Computed values

reaction of [Ir(H₂O)₆]³⁺ with C₃H₃N₂⁻ in water to give [Ir(C₃H₄N₂)(OH)(H₂O)₄]²⁺ and H₂O, ligand, in any protonation state: pyrazole / ωB97M-V/SMD//B3LYP-D4 with 12 explicit outer waters (remark: this method missed its lab check; the method's mean absolute error on like measurements is 2.5 log units; a structure keeps a stray imaginary mode) / log₁₀ K_bind (25 °C): 21.0 / ΔG°_rxn(25 °C): -120.1 kJ/mol